- cubic diamond (C), complex formed by a substitutional S impurity and a substitutional N impurity, charge 0, spin 1/2, about Cs symmetry, nucleus: C with 4 C at 1.53 to 1.58 Å, 2.95 Å from the atom with the most spin, mean of 2 alike: HSE06 (remark: this charge is never the stable one) isotropic ¹³C hyperfine coupling a 49.6 MHz, axial ¹³C hyperfine coupling b (A∥ = a + 2b) 0.87 MHz, net spin on the atom (in its Voronoi cell) 0.012 electrons, net s spin on the atom (in its PAW sphere) 0.006 electrons, net p spin on the atom (in its PAW sphere) 0.003 electrons
- 4H-SiC, complex formed by O in an interstitial position and a Mg dopant on a Si site, 4H polytype, charge +1, spin 1/2, on the quasi-cubic site of Si, about C1 symmetry, nucleus: C with 3 Si at 1.82 to 1.83 Å and 1 Mg at 2.02 Å, 3.52 Å from the atom with the most spin: DD-PBE0 on HSE06 geometries isotropic ¹³C hyperfine coupling a 7.77 MHz, axial ¹³C hyperfine coupling b (A∥ = a + 2b) 10.1 MHz, net spin on the atom (in its Voronoi cell) 0.099 electrons